DFT results

| Formula | Space group | System | Method | Remark | Result |
|---|---|---|---|---|---|
| orthorhombic CaMg5Cu2 | Immm | (010) slab, d_slab = 4.1 Å | HSE06 | doubtful: it includes the strain energy of another functional's geometry | surface energy 0.78 J/m2 |
| trigonal ZnNbF6 | P312 | neutral interstitial F, calculated in a cell of 24 atoms | PBEsol | - | density of states N(E) averaged over approximately EF ± 0.4 eV 0.666 states/eV per atom |
| orthorhombic LaPtNi2Pd2 | Cmmm | - | r2SCAN | - | aggregate shear-wave velocity VS 2.398 km/s; Debye characteristic temperature from elastic data 312.5 K |
| tetragonal Ir2NiO6 | P4_2/mnm | - | PET-OMat-S (machine-learned potential) | without LO-TO splitting | ω_max(Γ) 709 cm-1 |
| monoclinic PtPd8Zn2 | C2/m | - | r2SCAN | - | density of states N(E) averaged over approximately EF ± 0.4 eV 0.932 states/eV per atom |
| tetragonal LaGe2TaO8 | I-4 | substitutional In on the Ge site (site 1 of 2), 1 of 4 replaced | DD-RSH-CAM | doubtful | calculated widest DOS gap near the Fermi level EF 4.059 eV |
| rhombohedral Hf2NbMoC4 | R3m | (11-20) slab, d_slab = 6.4 Å | r2SCAN+D3(BJ)+SOC | doubtful: it includes the strain energy of another functional's geometry | surface energy 3.56 J/m2 |
| tetragonal Ni4Cu3 | I4/mmm | - | r2SCAN | - | net spin moment 0.36 μB per atom |